DFT results

compound, symmetry, method, result
Mn2(CN2)S2, "C2/m, #12", r2SCAN+rVV10, net magnetic moment per magnetic atom with unconstrained spin directions 0.00 Bohr magnetons
W3O5, "P2_1, #4", r²SCAN, total magnetic moment per atom 0.00 μB per atom
CdTh3Pa2Te4, "P4/mmm, #123", r2SCAN+rVV10, cell volume per atom 27.9 A^3/atom
Hg2MnF6, "C2/c, #15", r2SCAN+U+rVV10, ρ 7.76 g/cm3; decomposition energy ΔE_d (compound minus competing phases) 21 meV atom⁻¹